First-principles data

[r2SCAN+rVV10] OH-terminated amorphous Al2O3 (7.2 OH nm⁻²), reaction [C6H6N]* + Mo(MeCp)(CO)2(NO) → [C6H6N]Mo(MeCp)(CO)(NO)* + CO (Mo(MeCp)(CO)2(NO) = dicarbonyl(methylcyclopentadienyl)(nitrosyl)molybdenum) at a full inhibitor layer of aniline (bound by aniline + OH* → C6H6N* + H2O; 4.5 per nm²), less one molecule per cell,, surface cell area 1.11 nm² (remark: not checked against measurements; one patch of a glass that a learned potential made; the slab has a lower form): ΔEr for forming the adsorbed products from the non-interacting reactants = 0.39 eV, ΔE, separated reactants → separated products = 0.52 eV
[rev-vdW-DF2] cluster of 2 In atoms on a 1L h-BN sheet, lowest-energy isomer identified, without surface reaction (remark: the same calculation in r2SCAN+rVV10 missed its lab check): Eb/n relative to isolated adatoms (positive = attractive) = 0.62 eV, ΔE for detaching one adatom to infinite separation on the surface = 1.25 eV, Eb/n relative to isolated gas-phase atoms (positive = bound) = 0.92 eV
[HSE06 ΔSCF on r2SCAN+rVV10 geometries] dried a-SiO2 with strained, exposed Si atoms and 1.4 free OH groups per nm², B atom (in BCl2; bonded to 2 Cl, and to O of the surface) of reacted BCl3 (split into BCl2 (on O) and Cl (on Si)), areal coverage of 0.69 per square nanometer (remark: not checked against measurements; one small patch, and a learned potential made the glass; the surface is metastable, as it has a lower form; other products may be lower): ΔEB(B 1s) relative to B bound to 3 Cl in BCl3(g) = -0.74 eV
[DFT-HSE06] alpha-Ga2O3 (space group R-3c), Cu on Ga's site: nearest-neighbour Cu–O distance, charge state +2 = 1.93 Å, Cu dopant offset from the lattice site at q = +2 = 0.22 Å, nearest-neighbour Cu–O distance, charge state +1 = 1.94 Å, Cu dopant offset from the lattice site at q = +1 = 0.15 Å, nearest-neighbour Cu–O distance, charge state 0 = 1.95 Å, Cu dopant offset from the lattice site at q = 0 = 0.07 Å
[DFT-r2SCAN] Mg-doped Σ3 (112)[1-10] symmetric tilt grain boundary in bcc Mo, substitutional at a Mo site 1.4 Å from the GB plane, one solute per 0.73 nm² (remark: this method missed its lab check): energy change on moving the solute from a substitutional site in bulk Mo to the segregation site = -0.02 eV
[PBE0-D3(BJ)//ωB97X-D3(BJ)] gas-phase dissociation Hacac → acac + H, parent molecule: acetylacetone (enol), acac: the neutral radical of the acetylacetonato ligand (remark: not checked against measurements): energy required to break the bond at T = 0 K = 4.00 eV
[DFT-HSE06] MgO, H_i, charge 0, spin 1/2, about Td symmetry, nucleus: Mg with 1 H at 1.87 Å and 6 O at 2.08 to 2.19 Å, 1.87 Å from the atom with the most spin, mean of 4 alike (remark: this charge is never the stable one; the isotropic part lacks core polarization): principal value of A(²⁵Mg) with the lowest magnitude = 0.53 MHz, ²⁵Mg principal hyperfine coupling constant of intermediate magnitude = 2.71 MHz, largest-magnitude ²⁵Mg A-tensor eigenvalue = 2.71 MHz
[r2SCAN+rVV10] dangling bond on an N atom bonded to two Si, near Si3N4/polar-Al0.25Ga0.75N interfaces, 2.4 Å into the amorphous Si3N4 from interface 2, the N face, (000-1), of Al0.25Ga0.75N against Si3N4, total charge 0, reaction: N• + H2 → N-H + H (remark: one path at one site in one model; an end point may not be fully relaxed; the end differs between HSE06 and r2SCAN; not checked against measurements): reverse barrier = 0.84 eV, reaction energy = 0.08 eV
[rev-vdW-DF2 on r2SCAN+rVV10 geometries] amorphous La2Si2O7, reaction La-O + H2O → La-OH + H-O of one molecule with one La-O bond, at one 2.43 Å bond picked as typical, with the attacked La bonded to 8 O, and the leaving O to 1 Si and 2 La at angles of 108° and 157° to the bond (remark: the same calculation in r2SCAN+rVV10 missed its lab check on reaction energies; a learned potential made the glass; other bonds change too; the search is unsure in glasses with a metal): energy change on reaction, starting from the free gas and the gas-free glass (negative when favoured) = -0.15 eV
[r2SCAN+rVV10 with PBEsol's Born charges and ε∞] perovskite CaTiO3 with 4 Zr for Ti in 8 formula units, one quasi-random cell, stress-free, space group P1, pseudocubic axes a ≤ b ≤ c, single domain at 0 K and fixed strain (remark: this method missed its lab check; the cell is polar, so this may be a frozen ferroelectric's response; r2SCAN+rVV10 overestimates undoped CaTiO3's permittivity): average static dielectric constant = 52.3, static dielectric tensor component εaa = 66.8, b-axis static k value = 46.7, static k value in the c direction = 43.4
[r2SCAN with semicore states] amorphous In-Zn-O with In:Zn = 1:3, Zn atom (bonded to 4 O at 1.90 to 2.12 Å), defect-free, melt-quenched sample 4 (remark: such values missed their lab check; a learned potential made the glass): zinc-67 quadrupolar coupling C_Q = 24.3 MHz
[ωB97M-V//ωB97X-D3(BJ)] gas-phase reaction SiH2Cl2 + N2H4 → SiH2ClNHNH2 + HCl: reaction enthalpy ΔHr (298 K) = 25.6 kJ mol⁻¹, ΔrG(100 °C, 1 bar) = 28.6 kJ mol⁻¹, ΔrG(200 °C, 1 bar) = 29.3 kJ mol⁻¹, ΔrG(300 °C, 1 bar) = 29.9 kJ mol⁻¹, ΔrG(400 °C, 1 bar) = 30.3 kJ mol⁻¹
[PBEsol on HSE06 geometries] monoclinic HfO2 (space group P21/c), Si on Hf's site next to interstitial O, charge +1, spin 1/2, about C1 symmetry, nucleus: Hf with 8 O at 2.03 to 2.68 Å, 2.68 Å from the atom with the most spin: net unpaired spin inside the atomic Voronoi polyhedron = -0.001 electrons
[r2SCAN-D4//PBE0-D3(BJ)] gas-phase reaction W(NtBu)2(NMe2)2 + SiH4 → W(NtBu)2H(NMe2) + SiH3(NMe2) (remark: not checked against measurements; a lower saddle may have been missed): one-step enthalpic barrier at 298 K, measured from the isolated reactants = 46.0 kJ mol⁻¹
[HISS] V_O defect decorated with H and F in the vicinity of the a-SiO2-on-a-InGaZnO4 interface (structural model 2), in the amorphous InGaZnO4, 6.6 Å away from interface 1 (remark: one site in one model; a nearby site is lower; a lower state of another sort isn't counted; a lower structure may be missing; not checked against measurements): E_pass (H2 and F2 molecular references, < 0 if exothermic) at EF = E_midgap of amorphous InGaZnO4 = -6.21 eV, passivation reaction energy (negative if exothermic) from HF (Fermi level at mid-gap of amorphous InGaZnO4) = -3.17 eV
[B2GP-PLYP-D3(BJ)//ωB97X-D3(BJ)] gas-phase ion-pair formation e⁻ + AlMe(vinyl) → Al(vinyl)⁺ + CH3⁻ + e⁻ (remark: not checked against measurements): 0 K thermochemical threshold energy = 9.62 eV
[r2SCAN with HSE06 band edges] ScAl7N8 (space group Cm), In on Al's site, an ordered alloy, on the 2a site with 4 N neighbours at a mean 1.91 Å: most positive thermodynamically stable charge state = 0.00 e
[ωB97M-V//ωB97X-D3(BJ)] gas-phase dissociation AsH2(vinyl) → AsH(vinyl) + H (remark: not checked against measurements): energy required to break the bond at T = 0 K = 2.94 eV
[PBE0-D3(BJ)//ωB97X-D3(BJ)] capture of a free electron by vapor-phase TaCl4(O2CH) with dissociation to TaCl4⁻ + O2CH (remark: not checked against measurements; a ground state's spin is unsure): 0 K thermochemical threshold energy = 2.27 eV
[DFT-r2SCAN] Sn segregant at the O-terminated Rh(111)/SiO2(0001) coincidence interface (SiO2 as α-quartz), interfacial solute density of one atom per 0.81 nm², 13:4 surface cells in coincidence at 13.9°, SiO2 side strained by -1.5% and -1.5% (remark: not checked against measurements; an idealized interface, with no sites tried inside the SiO2): minimum segregation energy over all sites, relative to a substitutional site in bulk Rh (negative if bound) = -0.92 eV
[rev-vdW-DF2] Co(C2H5)Cl* → Co(C2H4)Cl* + H* on Co(0001) (remark: this method puts whole depositions too far uphill): reaction energy at infinite separation of the adsorbed species = -0.46 eV
[DFT-r2SCAN] orthorhombic TiSi (space group Pnma, No. 62), V_Ti–V_Si complex (remark: this method missed its lab check on diffusion in compounds; uses lower magnetic states in which it wasn't relaxed): migration barrier along the c axis relative to the lowest metastable state on the path = 1.57 eV
[HSE06 on r2SCAN geometries] amorphous In-Ga-O with In:Ga = 1:5, Ga atom (bonded to 4 O; 3.69 Å from the defect) at an O vacancy (charge +2; the missing O was bonded to 1 In and 2 Ga; nearest metals Ga at 2.0 Å, In at 2.4 Å, Ga at 2.5 Å, Ga at 3.4 Å and Ga at 3.7 Å) (remark: such values missed their lab check; a learned potential made the glass; the structure isn't a minimum in HSE06; includes a lasting rearrangement of the glass): ⁷¹Ga NMR quadrupolar coupling parameter C_Q = 24.5 MHz
[ωB97M-V//ωB97X-D3(BJ)] the gas-phase dissociation Co(NH2)(chd)⁺ → Co(chd) + NH2⁺, chd: 1,3-cyclohexadiene (remark: not checked against measurements; a ground state's spin is unsure): fragmentation energy at 0 K = 8.28 eV